Calculated properties

Formula  Space group  System  Functional  Remark  Result
the aqueous cleavage of the Si-N bond of SiCl(OH)2-NHSiH3 (a cluster model of nitride with leftover Cl) by HF with H3O⁺  -  3 further explicit waters, etchant at 1 mol/L, its parts already together, associative path  PBE0-D3(BJ)/SMD//B3LYP-D4  this method missed its lab check; the change with temperature is unreliable; ωB97M-V's Si-N barriers are far below those from measured etch rates  log10 of the pseudo-first-order Eyring rate constant per bond in s⁻¹ at 80 °C and 1 mol/L preassociated etchant 3.9
charge-compensated Sr-doped tetragonal HfO₂ (P42/nmc) with Sr on 3.12% of cation sites and vacancies on 1.56% of O sites  -  epitaxially strained to the (001) plane of the polar phase at -3% biaxial strain, in its own lowest-energy orientation, single Hf₃₁SrO₆₃ SQS  r²SCAN+rVV10  this method missed its lab check; the tetragonal cell is distorted, and is tetragonal only on average  average clamped static dielectric constant 26.2; static dielectric constant ε33 along the film normal (fixed strain, 4-fold axis along the normal) 26.5; ε_min^S (static, smallest principal value) 22.5; intermediate principal clamped static permittivity ε^S 26.9; largest eigenvalue of the static dielectric tensor at fixed strain 29.0
monoclinic HfO2  P21/c  interstitial F next to interstitial H, net spin 1 μB at charge -1 and 0 μB at charge -2, in a metastable form at charge -1  HISS  one charge is never the lowest (negative U); the pair isn't bound at some charges; such values missed their lab check  Eem for electron capture at q = -1 (vertical, if radiative) 0.96 eV; vertical photoionisation energy for electron release from charge state -2 5.05 eV
gas-phase reaction HfI4 + Si(OH)(OSiH3)3 → Hf(OSi(OSiH3)3)I3 + HI  -  second reactant: a molecular model of a lone silanol; surface modeled: silica  ωB97M-V//ωB97X-D3(BJ)  not checked against measurements  ΔrH(298 K) -42.5 kJ/mol; reaction Gibbs free energy (T = 100 °C, p = 1 bar) -26.1 kJ/mol; reaction Gibbs free energy (T = 200 °C, p = 1 bar) -21.7 kJ/mol; reaction Gibbs free energy (T = 300 °C, p = 1 bar) -17.4 kJ/mol; reaction Gibbs free energy (T = 400 °C, p = 1 bar) -13.1 kJ/mol
amorphous-phase InGaZnO₄  -  O atom (bonded to 1 In, 1 Ga and 2 Zn; 2.85 Å from the defect) at interstitial H (charge -1; as a hydroxyl; nearest metals Zn at 2.4 Å, Zn at 2.5 Å, In at 2.6 Å, Zn at 3.0 Å and Ga at 3.4 Å)  LAK on r²SCAN geometries  such values missed their lab check; a learned potential made the glass; metals trap two of the electrons, and in HSE06 such forms are almost never as stable as charge +1  ¹⁷O NMR quadrupolar coupling parameter C_Q -2.31 MHz
polar orthorhombic (Pca21) ZrO₂ with Sr on 3.12% of the cation sites and compensating vacancies on 1.56% of the O sites  -  (111) film, εxx = εyy = 0%, single SQS cell (Zr₃₁SrO₆₃)  LDA  not checked against measurements  lattice constant a 5.222 Å; lattice constant b 5.022 Å; cell length c 5.053 Å
perovskite-phase GdScO₃  -  (001) film at +3% biaxial strain, space group Cc, pseudocubic axes a ≤ b, single domain at 0 K and fixed strain  r²SCAN+rVV10 with PBEsol's Born charges and ε∞  not checked against measurements  large-signal εr (E ⊥ film plane, ±1 MV/cm) 18.1; induced OOP polarization at 1 MV/cm (dielectrically stiffer sense) 1.52 μC cm⁻²; energy stored per unit volume at a through-thickness field of 1 MV/cm of the stiffer polarity 0.73 J/cm³
near-interface trivalent silicon (two Si back bonds, one O back bond), HfO₂/SiO₂ bilayer on Si(001)  -  0.5 Å into the Si from interface 4, the lower (001) face of Si against SiO2, total charge 0, reaction: Si-H + H2O → Si-OH + H2  RPBE  one path at one site in one model; more than one step, with one saddle converged; not checked against measurements  energy of the transition state with respect to a lone neutral passivated site and a free H₂O molecule 1.59 eV